Within GGA-PBEsol, Cs2NaLiH4O4 (Cm, no. 8) is found to have a mass per unit volume of 3.038 g cm⁻³, an average nearest-neighbour interatomic distance of 1.466 angstrom, a cell parameter a of 9.429 angstrom, a unit-cell parameter b of 7.825 angstrom, a lattice parameter c of 6.357 angstrom and a ∠(a, c) of the conventional cell of 122.0 °.

A P substitutional on As in Mg2AgCuAs2 (P-4m2, no. 115) (1/8 substitution) was studied in GGA-PBE, where its substitutional energy equals 0.0 eV.

In2Ga3AlSb5As (Cm, no. 8) was studied in GGA-PBEsol, where its formation energy from the elements equals -0.1 eV atom⁻¹.

The (110) surface plane of MnNiAs (F-43m, no. 216) (6.0 Å slab) was studied in LDA, where its net magnetic moment μ equals 1.3 Bohr magnetons per atom.